Computed values

## TiIr2Pt (space group P4/mmm)
r2SCAN results
interband ε2 (0.5 eV): 4.3
interband ε2 (0.75 eV): 19
interband ε2 (1 eV): 32
interband ε2 (1.25 eV): 29
interband ε2 (1.5 eV): 26
interband ε2 (2 eV): 51

## Y2Zn (space group I4/mmm)
r2SCAN results
interband ε2 (3 eV): 11
interband ε2 (5 eV): 5.0

## La2Sc2O5 (space group Imma)
r2SCAN results
interband ε2 (3 eV): 1.5
interband ε2 (5 eV): 1.9

## Ca3Zn2Al4 (space group C2/m)
r2SCAN results
interband ε2 (0.5 eV): 27
interband ε2 (0.75 eV): 14
interband ε2 (1 eV): 32
interband ε2 (1.25 eV): 42
interband ε2 (1.5 eV): 39
interband ε2 (2 eV): 21

## Mg2Au3Ga2 (space group C2/m)
r2SCAN results
interband ε2 (0.5 eV): 48
interband ε2 (0.75 eV): 52
interband ε2 (1 eV): 49
interband ε2 (1.25 eV): 28
interband ε2 (1.5 eV): 19
interband ε2 (2 eV): 20

## SrAu2In2 (space group I4/mmm)
r2SCAN results
interband ε2 (3 eV): 7.7
interband ε2 (5 eV): 5.5

## Pd3AuBi2Sb6 (space group R-3)
r2SCAN results
interband ε2 (0.5 eV): 54
interband ε2 (0.75 eV): 36
interband ε2 (1 eV): 48
interband ε2 (1.25 eV): 47
interband ε2 (1.5 eV): 43
interband ε2 (2 eV): 33

## Nb7Ru (space group I4/mmm)
r2SCAN results
interband ε2 (3 eV): 19
interband ε2 (5 eV): 17

## Ca8Cu2Al (space group C2/m)
r2SCAN results
interband ε2 (3 eV): 3.4
interband ε2 (5 eV): 3.3

## NbRu5Si4 (space group P4/mmm)
r2SCAN results
interband ε2 (3 eV): 19
interband ε2 (5 eV): 10

## ZrNiPt2 (space group P4/mmm)
r2SCAN results
interband ε2 (3 eV): 28
interband ε2 (5 eV): 8.9

## Hf2TiAuN (space group P4/mmm)
r2SCAN results
interband ε2 (3 eV): 14
interband ε2 (5 eV): 8.0